- tausonite (TiSrO3), (210)-oriented surface, terminated by a half-occupied layer of SrO over TiO2: r²SCAN Δz of surface Sr (positive away from the slab center) -0.12 Å, Δz of surface O (positive away from the slab center) -0.11 Å
- SrP2O6 (space group P21/c), (011) surface, ending in half a plane of O over O, PO, half a plane of O and O: r²SCAN Δz of surface O (positive away from the slab center) -0.10 Å
- Ca2Sr2P2O(101) surface (space group I4/mmm, no. 139), terminated by a half-occupied layer of CaO over Sr: r²SCAN Δz of surface Ca (positive away from the slab center) -0.05 Å, Δz of surface O (positive away from the slab center) -0.07 Å
- AlScCO(0001) surface (space group R-3m, no. 166), terminated by a half-occupied layer of Sc over O: r²SCAN Δz of surface Sc (positive away from the slab center) -0.83 Å
- Zr2Co3Ir (space group R-3m), (01-12) surface, ending in half a plane of Co over Zr: r²SCAN Δz of surface Co (positive away from the slab center) -0.23 Å
- Ca2Ru3O8 (space group C2/m), (110) surface, ending in O over O and Ca: r²SCAN Δz of surface O (positive away from the slab center) -0.14 Å
- CrSrF4(001) surface (space group I4/mcm, no. 140), terminated by a half-occupied layer of Cr over 2 F: r2SCAN+U Δz of surface Cr (positive away from the slab center) -0.92 Å
- Cs2Hg3I8·H2O(010) surface (space group Cm, no. 8), terminated by HgI over I: r2SCAN+rVV10 Δz of surface Hg (positive away from the slab center) -0.46 Å, Δz of surface I (positive away from the slab center) 0.23 Å